Relaxed structures from a DFT study of the reaction AsH3(g) + Cl* → AsH2* + HCl(g) (exchange with a surface group; the molecule's H atom bonds to the surface group's Cl atom, and the rest of the molecule stays on the surface) at a surface Ga atom on otherwise clean GaP(110); a neighbouring P bears H

They can include metastable forms, forms that only their symmetry keeps from distorting, and reference structures, such as a clean host or a free molecule. Many lattices were held, and may come from another functional. Learned potentials proposed many of the starting structures, and made any amorphous part.

A slab (1 As, 1 Cl, 30 Ga, 16 H and 30 P atoms), relaxed in r2SCAN+rVV10 with the first 24 atoms held:
78
Lattice="11.5332 0 0 0 10.8736 0 0 0 25" pbc="T T F"
H 1.922 3.625 6
H 5.767 3.625 6
H 9.611 3.625 6
H 1.922 9.062 6
H 5.767 9.062 6
H 9.611 9.062 6
H 0 0.534 6.114
H 3.844 0.534 6.114
H 7.689 0.534 6.114
H 0 5.97 6.114
H 3.844 5.97 6.114
H 7.689 5.97 6.114
P 0 1.359 7.282
P 3.844 1.359 7.282
P 7.689 1.359 7.282
Ga 1.922 2.718 7.282
Ga 5.767 2.718 7.282
Ga 9.611 2.718 7.282
P 0 6.796 7.282
P 3.844 6.796 7.282
P 7.689 6.796 7.282
Ga 1.922 8.155 7.282
Ga 5.767 8.155 7.282
Ga 9.611 8.155 7.282
P 1.922 4.018 9.212
P 5.766 4.009 9.226
P 9.609 4.011 9.218
Ga 3.849 5.374 9.182
Ga 7.686 5.373 9.178
Ga 11.529 5.371 9.175
P 1.923 9.447 9.219
P 5.768 9.442 9.222
P 9.608 9.453 9.214
Ga 0 10.807 9.178
Ga 3.85 10.803 9.164
Ga 7.684 10.81 9.177
P 3.85 1.296 11.09
P 7.686 1.284 11.115
P 11.532 1.281 11.122
Ga 1.917 2.648 11.103
Ga 9.607 2.648 11.118
Ga 5.778 2.666 11.148
P 3.845 6.703 11.138
P 7.692 6.707 11.126
P 11.521 6.715 11.114
Ga 1.92 8.067 11.111
Ga 5.769 8.07 11.121
Ga 9.605 8.086 11.111
P 1.92 4.062 13.009
P 5.784 9.44 13.036
P 1.911 9.453 13.036
P 9.597 9.471 13.032
Ga 3.858 10.756 12.973
P 5.771 4.002 13.083
P 9.597 4.006 13.055
Ga 7.674 5.391 13.121
Ga 11.507 5.39 13.092
Ga 7.671 10.848 13.095
Ga 11.525 10.815 13.092
Ga 3.883 5.407 13.154
Ga 1.747 2.362 14.53
Ga 9.604 7.715 14.545
Ga 9.583 2.261 14.59
Ga 1.929 7.698 14.557
Ga 5.781 7.846 14.749
P 3.84 1.367 14.826
Ga 5.92 2.6 14.972
P 11.528 6.578 15.142
P 7.692 1.095 15.161
P 11.504 1.107 15.188
P 3.843 6.6 15.188
P 7.706 6.574 15.155
H 3.67 0.506 15.935
Cl 5.714 3.696 16.859
As 6.05 9.199 17.001
H 5.451 10.51 17.44
H 7.454 9.439 17.47
H 5.578 8.354 18.157

A slab (1 As, 1 Cl, 30 Ga, 16 H and 30 P atoms), relaxed in r2SCAN+rVV10 with the first 24 atoms held:
78
Lattice="11.5332 0 0 0 10.8736 0 0 0 25" pbc="T T F"
H 1.922 3.625 6
H 5.767 3.625 6
H 9.611 3.625 6
H 1.922 9.062 6
H 5.767 9.062 6
H 9.611 9.062 6
H 0 0.534 6.114
H 3.844 0.534 6.114
H 7.689 0.534 6.114
H 0 5.97 6.114
H 3.844 5.97 6.114
H 7.689 5.97 6.114
P 0 1.359 7.282
P 3.844 1.359 7.282
P 7.689 1.359 7.282
Ga 1.922 2.718 7.282
Ga 5.767 2.718 7.282
Ga 9.611 2.718 7.282
P 0 6.796 7.282
P 3.844 6.796 7.282
P 7.689 6.796 7.282
Ga 1.922 8.155 7.282
Ga 5.767 8.155 7.282
Ga 9.611 8.155 7.282
P 1.922 4.017 9.211
P 5.768 4.015 9.217
P 9.611 4.01 9.217
Ga 3.846 5.378 9.182
Ga 7.691 5.377 9.18
Ga 11.529 5.374 9.177
P 1.924 9.449 9.221
P 5.768 9.439 9.227
P 9.609 9.454 9.217
Ga 0 10.804 9.176
Ga 3.853 10.799 9.161
Ga 7.682 10.807 9.177
P 3.848 1.284 11.094
P 7.689 1.269 11.13
P 11.531 1.267 11.127
Ga 1.915 2.636 11.095
Ga 5.778 2.647 11.113
Ga 9.608 2.638 11.111
P 3.847 6.719 11.124
P 7.693 6.721 11.117
P 11.522 6.727 11.111
Ga 1.921 8.079 11.12
Ga 5.773 8.087 11.149
Ga 9.604 8.098 11.121
P 9.592 4.03 13.019
P 1.919 4.069 12.979
P 5.772 4.061 13.009
Ga 3.877 10.721 12.971
Ga 3.86 5.446 13.141
Ga 7.687 5.447 13.129
Ga 11.507 5.4 13.084
P 1.918 9.434 13.072
P 5.779 9.387 13.097
P 9.6 9.455 13.069
Ga 7.652 10.798 13.103
Ga 11.53 10.8 13.104
Ga 9.594 2.302 14.544
Ga 1.721 2.397 14.514
Ga 5.919 2.46 14.649
Ga 1.943 7.652 14.592
Ga 9.587 7.681 14.587
P 3.817 1.381 14.815
Ga 5.774 7.995 15.047
P 11.526 6.548 15.147
P 7.707 1.127 15.172
P 11.492 1.133 15.186
P 3.869 6.568 15.178
P 7.675 6.575 15.167
H 3.805 0.547 15.957
Cl 5.699 3.752 16.982
As 5.647 9.458 17.022
H 7.128 9.365 17.337
H 6.245 2.737 17.562
H 5.318 8.269 17.914

A slab (1 As, 1 Cl, 30 Ga, 16 H and 30 P atoms), relaxed in r2SCAN+rVV10 with the first 24 atoms held:
78
Lattice="11.5332 0 0 0 10.8736 0 0 0 25" pbc="T T F"
H 1.922 3.625 6
H 5.767 3.625 6
H 9.611 3.625 6
H 1.922 9.062 6
H 5.767 9.062 6
H 9.611 9.062 6
H 0 0.534 6.114
H 3.844 0.534 6.114
H 7.689 0.534 6.114
H 0 5.97 6.114
H 3.844 5.97 6.114
H 7.689 5.97 6.114
P 0 1.359 7.282
P 3.844 1.359 7.282
P 7.689 1.359 7.282
Ga 1.922 2.718 7.282
Ga 5.767 2.718 7.282
Ga 9.611 2.718 7.282
P 0 6.796 7.282
P 3.844 6.796 7.282
P 7.689 6.796 7.282
Ga 1.922 8.155 7.282
Ga 5.767 8.155 7.282
Ga 9.611 8.155 7.282
P 1.922 4.011 9.218
P 5.766 4.008 9.225
P 9.608 4.012 9.218
Ga 3.845 5.367 9.177
Ga 7.685 5.369 9.174
Ga 11.53 5.366 9.171
P 1.921 9.45 9.215
P 5.769 9.446 9.219
P 9.609 9.45 9.215
Ga 3.848 10.804 9.164
Ga 7.688 10.812 9.181
Ga 11.529 10.81 9.178
P 3.851 1.294 11.088
P 7.689 1.285 11.121
P 11.529 1.287 11.118
Ga 1.917 2.646 11.118
Ga 5.779 2.661 11.146
Ga 9.608 2.653 11.122
P 3.843 6.702 11.129
P 7.693 6.7 11.125
P 11.522 6.706 11.113
Ga 1.914 8.063 11.097
Ga 5.772 8.063 11.108
Ga 9.604 8.081 11.107
P 1.922 4.018 13.037
P 1.898 9.47 13.001
P 5.787 9.46 13.023
P 9.603 9.476 13.018
Ga 3.845 10.76 12.975
P 5.772 3.996 13.08
P 9.607 4.005 13.069
Ga 3.861 5.372 13.12
Ga 7.679 5.373 13.115
Ga 11.53 5.374 13.089
Ga 11.519 10.844 13.096
Ga 7.686 10.861 13.113
Ga 1.922 7.732 14.511
Ga 5.797 7.72 14.549
Ga 9.606 7.73 14.53
Ga 9.589 2.246 14.601
P 3.851 1.333 14.824
Ga 1.787 2.488 14.787
Ga 5.901 2.571 14.957
P 0.009 6.597 15.129
P 3.846 6.634 15.141
P 7.693 1.099 15.185
P 11.511 1.099 15.171
P 7.708 6.583 15.165
H 3.795 0.474 15.949
Cl 5.583 3.725 16.821
As 1.943 3.791 16.985
H 2.705 5.077 17.101
H 0.626 4.157 17.608
H 2.542 2.996 18.11

A slab (1 As, 1 Cl, 30 Ga, 16 H and 30 P atoms), relaxed in r2SCAN+rVV10 with the first 24 atoms held:
78
Lattice="11.5332 0 0 0 10.8736 0 0 0 25" pbc="T T F"
H 1.922 3.625 6
H 5.767 3.625 6
H 9.611 3.625 6
H 1.922 9.062 6
H 5.767 9.062 6
H 9.611 9.062 6
H 0 0.534 6.114
H 3.844 0.534 6.114
H 7.689 0.534 6.114
H 0 5.97 6.114
H 3.844 5.97 6.114
H 7.689 5.97 6.114
P 0 1.359 7.282
P 3.844 1.359 7.282
P 7.689 1.359 7.282
Ga 1.922 2.718 7.282
Ga 5.767 2.718 7.282
Ga 9.611 2.718 7.282
P 0 6.796 7.282
P 3.844 6.796 7.282
P 7.689 6.796 7.282
Ga 1.922 8.155 7.282
Ga 5.767 8.155 7.282
Ga 9.611 8.155 7.282
P 1.922 4.011 9.218
P 5.765 4.009 9.224
P 9.608 4.012 9.218
Ga 3.844 5.367 9.176
Ga 7.685 5.37 9.175
Ga 11.531 5.366 9.171
P 1.921 9.449 9.216
P 5.768 9.445 9.221
P 9.608 9.451 9.212
Ga 3.847 10.804 9.167
Ga 7.687 10.811 9.178
Ga 11.53 10.81 9.178
P 3.85 1.294 11.094
P 7.685 1.283 11.116
P 11.529 1.286 11.118
Ga 1.915 2.646 11.118
Ga 5.777 2.661 11.142
Ga 9.606 2.65 11.122
P 3.842 6.702 11.129
P 7.694 6.702 11.125
P 11.524 6.707 11.112
Ga 1.916 8.067 11.102
Ga 5.77 8.064 11.111
Ga 9.606 8.08 11.102
P 1.919 4.022 13.033
P 5.781 9.448 13.036
P 1.908 9.471 13.014
P 9.608 9.485 13.003
Ga 3.854 10.77 12.991
P 5.775 3.994 13.076
P 9.605 4.003 13.069
Ga 3.861 5.367 13.115
Ga 7.678 5.374 13.115
Ga 11.524 5.376 13.09
Ga 11.528 10.847 13.1
Ga 7.684 10.85 13.102
Ga 1.916 7.72 14.515
Ga 9.588 7.748 14.514
Ga 9.596 2.241 14.596
Ga 5.776 7.699 14.563
P 3.866 1.354 14.845
Ga 1.795 2.504 14.789
Ga 5.937 2.571 14.952
P 11.514 6.614 15.119
P 7.708 1.078 15.17
P 11.524 1.107 15.173
P 3.828 6.597 15.155
P 7.706 6.587 15.163
H 3.804 0.49 15.966
Cl 5.81 3.747 16.82
As 1.975 3.816 17.001
H 1.665 5.274 17.116
H 3.27 3.723 17.751
H 1.022 3.273 18.031

A slab (1 As, 1 Cl, 30 Ga, 16 H and 30 P atoms), relaxed in r2SCAN+rVV10 with the first 24 atoms held:
78
Lattice="11.5332 0 0 0 10.8736 0 0 0 25" pbc="T T F"
H 1.922 3.625 6
H 5.767 3.625 6
H 9.611 3.625 6
H 1.922 9.062 6
H 5.767 9.062 6
H 9.611 9.062 6
H 0 0.534 6.114
H 3.844 0.534 6.114
H 7.689 0.534 6.114
H 0 5.97 6.114
H 3.844 5.97 6.114
H 7.689 5.97 6.114
P 0 1.359 7.282
P 3.844 1.359 7.282
P 7.689 1.359 7.282
Ga 1.922 2.718 7.282
Ga 5.767 2.718 7.282
Ga 9.611 2.718 7.282
P 0 6.796 7.282
P 3.844 6.796 7.282
P 7.689 6.796 7.282
Ga 1.922 8.155 7.282
Ga 5.767 8.155 7.282
Ga 9.611 8.155 7.282
P 1.923 4.019 9.21
P 5.767 4.009 9.227
P 9.61 4.013 9.217
Ga 3.85 5.374 9.182
Ga 7.686 5.373 9.179
Ga 11.529 5.372 9.173
P 1.923 9.447 9.219
P 5.768 9.441 9.222
P 9.608 9.452 9.215
Ga 0 10.806 9.177
Ga 3.85 10.802 9.164
Ga 7.684 10.81 9.177
P 0 1.283 11.119
P 3.851 1.296 11.089
P 7.688 1.285 11.115
Ga 1.919 2.648 11.1
Ga 9.609 2.648 11.116
Ga 5.779 2.665 11.149
P 3.846 6.703 11.139
P 7.693 6.706 11.127
P 11.523 6.715 11.113
Ga 1.921 8.067 11.111
Ga 5.771 8.07 11.123
Ga 9.605 8.086 11.11
P 1.921 4.06 13.008
P 5.787 9.444 13.035
P 1.915 9.455 13.034
P 9.599 9.475 13.029
Ga 3.861 10.759 12.976
P 5.772 4 13.084
P 9.599 4.006 13.054
Ga 7.675 5.388 13.121
Ga 11.508 5.39 13.092
Ga 11.528 10.816 13.087
Ga 7.675 10.853 13.098
Ga 3.883 5.405 13.155
Ga 1.751 2.36 14.529
Ga 9.608 7.717 14.538
Ga 9.584 2.26 14.589
Ga 1.93 7.7 14.554
Ga 5.78 7.847 14.744
P 3.843 1.367 14.832
Ga 5.922 2.607 14.98
P 11.53 6.58 15.14
P 7.692 1.099 15.164
P 11.506 1.107 15.184
P 3.844 6.601 15.186
P 7.708 6.578 15.151
H 3.671 0.505 15.941
Cl 5.721 3.709 16.863
As 6.062 9.187 17.008
H 7.474 9.407 17.466
H 5.475 10.486 17.496
H 5.604 8.312 18.149

A slab (1 As, 30 Ga, 15 H and 30 P atoms), relaxed in r2SCAN+rVV10 with the first 24 atoms held:
76
Lattice="11.5332 0 0 0 10.8736 0 0 0 25" pbc="T T F"
H 1.922 3.625 6
H 5.767 3.625 6
H 9.611 3.625 6
H 1.922 9.062 6
H 5.767 9.062 6
H 9.611 9.062 6
H 0 0.534 6.114
H 3.844 0.534 6.114
H 7.689 0.534 6.114
H 0 5.97 6.114
H 3.844 5.97 6.114
H 7.689 5.97 6.114
P 0 1.359 7.282
P 3.844 1.359 7.282
P 7.689 1.359 7.282
Ga 1.922 2.718 7.282
Ga 5.767 2.718 7.282
Ga 9.611 2.718 7.282
P 0 6.796 7.282
P 3.844 6.796 7.282
P 7.689 6.796 7.282
Ga 1.922 8.155 7.282
Ga 5.767 8.155 7.282
Ga 9.611 8.155 7.282
P 1.919 4.017 9.211
P 5.766 4.019 9.213
P 9.609 4.01 9.218
Ga 3.842 5.378 9.182
Ga 7.69 5.38 9.18
Ga 11.526 5.376 9.177
P 1.923 9.447 9.222
P 5.767 9.436 9.229
P 9.608 9.452 9.218
Ga 3.852 10.798 9.162
Ga 7.682 10.804 9.178
Ga 11.53 10.803 9.175
P 3.845 1.283 11.095
P 7.688 1.27 11.127
P 11.529 1.263 11.127
Ga 1.909 2.634 11.091
Ga 5.775 2.645 11.102
Ga 9.611 2.638 11.113
P 3.845 6.715 11.127
P 7.692 6.721 11.118
P 11.521 6.727 11.114
Ga 1.92 8.08 11.124
Ga 9.6 8.098 11.125
Ga 5.77 8.085 11.154
P 9.594 4.023 13.024
P 1.917 4.06 12.977
P 5.775 4.063 13
Ga 3.882 10.725 12.977
Ga 3.853 5.439 13.145
Ga 7.693 5.444 13.128
Ga 11.507 5.398 13.087
P 1.919 9.437 13.078
P 5.778 9.383 13.105
P 9.599 9.454 13.077
Ga 7.651 10.796 13.098
Ga 11.529 10.798 13.107
Ga 1.723 2.395 14.52
Ga 9.598 2.3 14.558
Ga 5.948 2.394 14.552
Ga 1.947 7.65 14.592
Ga 9.583 7.673 14.592
P 3.832 1.397 14.841
P 11.527 6.549 15.147
Ga 5.772 7.981 15.058
P 7.712 1.12 15.194
P 11.497 1.126 15.192
P 3.864 6.555 15.177
P 7.672 6.56 15.168
H 3.853 0.542 15.968
As 5.605 9.42 17.037
H 7.087 9.375 17.356
H 5.309 8.21 17.91
